Computed values

Within CCSD(T)//ωB97X-D3(BJ), gaseous PtOBr2 (name: dibromooxoplatinum) (remark: not checked against measurements; a ground state's spin is unsure; lacks the spin-orbit correction) is found to have a vertical ionisation energy (VIE) of 9.92 eV. gaseous TeCl(OEt) (name: chloro(ethoxo)tellurium) was studied in r²SCAN-D4//ωB97X-D3(BJ) (remark: not checked against measurements), where its vertical ionisation energy (VIE) equals 8.24 eV, its IE_ad equals 8.04 eV, its VEA equals 0.53 eV, its EA (adiabatic) equals 2.06 eV and its vertical electron detachment energy of the anion equals 3.07 eV. gaseous ZnMe(OAc) (name: (acetato)(methyl)zinc) was studied in ωB97M-V//ωB97X-D3(BJ) (remark: not checked against measurements), where its vertical ionisation energy (VIE) equals 10.29 eV and its IE_ad equals 9.61 eV. Within B2GP-PLYP-D3(BJ)//ωB97X-D3(BJ), gaseous NbCl (name: niobium monochloride) (remark: not checked against measurements) is found to have a vertical ionisation energy (VIE) of 7.21 eV and an IE_ad of 7.11 eV. gaseous GaMe (name: methylgallium) was studied in B2GP-PLYP-D3(BJ)//ωB97X-D3(BJ), where its vertical ionisation energy (VIE) equals 7.88 eV. gaseous PMe2(NEt2) (name: (diethylamino)dimethylphosphine) was studied in B2GP-PLYP-D3(BJ)//ωB97X-D3(BJ) (remark: not checked against measurements), where its vertical ionisation energy (VIE) equals 7.94 eV and its IE_ad equals 6.91 eV. Within r²SCAN-D4//ωB97X-D3(BJ), gaseous Cl2 (name: chlorine) (remark: this method's mean absolute error is over its lab check's limit) is found to have a vertical ionisation energy (VIE) of 11.28 eV and an EA (adiabatic) of 2.71 eV. Within CCSD(T)//ωB97X-D3(BJ), gaseous TiH2F (name: fluorodihydridotitanium) (remark: not checked against measurements) is found to have a vertical ionisation energy (VIE) of 9.10 eV, an adiabatic ionization potential with rearrangement of the cation of 7.69 eV, a VEA of 0.85 eV, an EA (adiabatic) of 1.08 eV and a vertical electron detachment energy of the anion of 1.40 eV. gaseous RuHCl2 (name: dichlorohydridoruthenium) was studied in r²SCAN-D4//ωB97X-D3(BJ) (remark: not checked against measurements), where its vertical ionisation energy (VIE) equals 9.66 eV, its IE_ad equals 9.45 eV, its VEA equals 2.21 eV, its EA (adiabatic) equals 2.33 eV and its vertical electron detachment energy of the anion equals 2.49 eV. Within B2GP-PLYP-D3(BJ)//ωB97X-D3(BJ), gaseous SiF3(SH) (name: trifluoro(sulfanyl)silane) (remark: not checked against measurements) is found to have a vertical ionisation energy (VIE) of 11.11 eV, an IE_ad of 10.57 eV, an adiabatic EA with the anion optimized to a complex of weakly interacting fragments of 0.06 eV and an anion vertical detachment energy (anion consists of loosely bound fragments) of 3.35 eV. Within B2GP-PLYP-D3(BJ)//ωB97X-D3(BJ), gaseous HfH(NMe2)3 (name: tris(dimethylamido)hydridohafnium) (remark: not checked against measurements) is found to have a vertical ionisation energy (VIE) of 8.07 eV and an IE_ad of 7.34 eV. Within ωB97M-V//ωB97X-D3(BJ), gaseous ZrF2(OH) (name: difluoro(hydroxo)zirconium) (remark: not checked against measurements) is found to have a vertical ionisation energy (VIE) of 7.56 eV, an IE_ad of 7.31 eV, a VEA of 0.63 eV, an EA (adiabatic) of 0.72 eV and a vertical electron detachment energy of the anion of 1.01 eV. gaseous TiI4 (name: titanium tetraiodide) was studied in B2GP-PLYP-D3(BJ)//ωB97X-D3(BJ), where its vertical ionisation energy (VIE) equals 9.11 eV. Within r²SCAN-D4//ωB97X-D3(BJ), gaseous SiClBr3 (name: tribromochlorosilane) (remark: this method's mean absolute error is over its lab check's limit) is found to have a vertical ionisation energy (VIE) of 10.20 eV. Within r²SCAN-D4//ωB97X-D3(BJ), gaseous SH(OMe) (name: hydrido(methoxo)sulfur) (remark: not checked against measurements) is found to have a vertical ionisation energy (VIE) of 9.40 eV, an IE_ad of 8.65 eV, an EA (adiabatic) of 0.57 eV and a vertical electron detachment energy of the anion of 2.32 eV. gaseous BiI (name: bismuth monoiodide) was studied in CCSD(T)//ωB97X-D3(BJ) (remark: not checked against measurements), where its vertical ionisation energy (VIE) equals 7.70 eV and its IE_ad equals 7.77 eV. gaseous Hf(EtCp)(NMe2)2 (name: bis(dimethylamido)(ethylcyclopentadienyl)hafnium) was studied in PBE0-D3(BJ)//ωB97X-D3(BJ) (remark: not checked against measurements), where its vertical ionisation energy (VIE) equals 5.34 eV and its adiabatic ionization potential with rearrangement of the cation equals 4.89 eV. Within CCSD(T)//ωB97X-D3(BJ), gaseous BH2I (name: iodoborane) is found to have a vertical ionisation energy (VIE) of 9.90 eV and an IE_ad of 9.82 eV. Within CCSD(T)//ωB97X-D3(BJ), gaseous Ni(C2H4) (name: (ethylene)nickel) (remark: not checked against measurements; a large triples correction) is found to have a vertical ionisation energy (VIE) of 7.07 eV and an IE_ad of 6.97 eV. gaseous InMe2(SH) (name: dimethyl(sulfanyl)indium) was studied in CCSD(T)//ωB97X-D3(BJ) (remark: not checked against measurements), where its vertical ionisation energy (VIE) equals 9.28 eV, its IE_ad equals 8.64 eV, its EA (adiabatic) equals 0.64 eV and its vertical electron detachment energy of the anion equals 1.45 eV. gaseous ZnCp2 (name: bis(cyclopentadienyl)zinc) was studied in PBE0-D3(BJ)//ωB97X-D3(BJ) (remark: not checked against measurements), where its vertical ionisation energy (VIE) equals 7.55 eV, its IE_ad equals 7.36 eV, its adiabatic electron affinity including structural rearrangement of the anion equals 0.53 eV and its E(neutral) − E(anion) at the rearranged anion geometry equals 1.80 eV. Within CCSD(T)//ωB97X-D3(BJ), gaseous Se(SH)2 (name: bis(sulfanyl)selenium) (remark: not checked against measurements) is found to have a vertical ionisation energy (VIE) of 9.42 eV, an IE_ad of 8.62 eV, an EA (adiabatic) of 1.16 eV and a vertical electron detachment energy of the anion of 2.34 eV. gaseous PdI (name: palladium monoiodide) was studied in PBE0-D3(BJ)//ωB97X-D3(BJ) (remark: not checked against measurements; includes a large, rough spin-orbit shift), where its vertical ionisation energy (VIE) equals 8.68 eV and its EA (adiabatic) equals 2.14 eV. Within CCSD(T)//ωB97X-D3(BJ), gaseous ZrBr4 (name: zirconium tetrabromide) is found to have a vertical ionisation energy (VIE) of 10.84 eV. gaseous CdF2 (name: cadmium difluoride) was studied in CCSD(T)//ωB97X-D3(BJ), where its vertical ionisation energy (VIE) equals 13.30 eV. Within B2GP-PLYP-D3(BJ)//ωB97X-D3(BJ), gaseous AlCl3(CO) (name: carbonyltrichloroaluminium) (remark: not checked against measurements) is found to have a vertical ionisation energy (VIE) of 11.30 eV, an IE_ad of 10.80 eV, a VEA of 0.28 eV, an EA (adiabatic) of 1.58 eV and a vertical electron detachment energy of the anion of 2.68 eV. gaseous (SiMe2O)3 (name: hexamethylcyclotrisiloxane) was studied in r²SCAN-D4//ωB97X-D3(BJ) (remark: this method's mean absolute error is over its lab check's limit), where its vertical ionisation energy (VIE) equals 8.61 eV. Within PBE0-D3(BJ)//ωB97X-D3(BJ), gaseous Fe(CO)5 (name: pentacarbonyliron) (remark: not checked against measurements; the double hybrid and the other functionals disagree) is found to have a vertical ionisation energy (VIE) of 8.44 eV, an EA (adiabatic) of 0.82 eV and a vertical electron detachment energy of the anion of 2.13 eV. gaseous MgCl(NMe2) (name: chloro(dimethylamido)magnesium) was studied in r²SCAN-D4//ωB97X-D3(BJ) (remark: not checked against measurements), where its vertical ionisation energy (VIE) equals 7.63 eV, its IE_ad equals 7.37 eV, its VEA equals 0.26 eV, its EA (adiabatic) equals 0.93 eV and its vertical electron detachment energy of the anion equals 1.59 eV. Within PBE0-D3(BJ)//ωB97X-D3(BJ), gaseous GaMe(NiPr2) (name: (diisopropylamido)(methyl)gallium) (remark: not checked against measurements) is found to have a vertical ionisation energy (VIE) of 6.98 eV, an IE_ad of 5.43 eV, a VEA of 0.66 eV, an EA (adiabatic) of 1.16 eV and a vertical electron detachment energy of the anion of 1.47 eV. Within B2GP-PLYP-D3(BJ)//ωB97X-D3(BJ), gaseous TaCl2Br3 (name: tribromodichlorotantalum) (remark: not checked against measurements) is found to have a vertical ionisation energy (VIE) of 10.22 eV, an adiabatic ionization potential with rearrangement of the cation of 9.37 eV, a VEA of 2.32 eV, an EA (adiabatic) of 2.55 eV and a vertical electron detachment energy of the anion of 2.72 eV. Within r²SCAN-D4//ωB97X-D3(BJ), gaseous MoHCl (name: chlorohydridomolybdenum) (remark: not checked against measurements) is found to have a vertical ionisation energy (VIE) of 8.73 eV, an adiabatic ionization potential with rearrangement of the cation of 8.33 eV, a VEA of 1.11 eV, an EA (adiabatic) of 1.75 eV and a vertical electron detachment energy of the anion of 2.71 eV.